amorphous HfO2 with 6.7 OH per nm², reaction O-[C4H12NSi]* + MoO2Cl2 → O-MoOCl2(O[C4H12NSi])* at a full inhibitor layer of bis(dimethylamino)dimethylsilane (bound by SiMe2(NMe2)2 + H* → SiC4H12N* + C2H7N; 1.7 per nm²), 1.19 nm² cell by r2SCAN+rVV10 (remark: not checked against measurements; one patch of a glass that a learned potential made) → reaction energy with the products still adsorbed, referenced to the separated reactants -1.13 eV